DFT results

## a-SiO₂ surface at a coverage of 4.1 OH/nm², band of the rock of CH3 bonded to C (mixed with the rock of CH2 bonded to C and O; the highest in wavenumber of 3 such; one mode per cell) at the reacting site after the step O-H* + SiMe3(OEt) → O-SiMe2(OEt)* + CH4, supercell cross-section 1.5 nm²
DFT (PBEsol) results
remark: such values missed their lab check in r2SCAN+rVV10; one small patch, and a learned potential made the glass; the product may have lower forms
harmonic vibrational wavenumber ν̃: 1149 cm⁻¹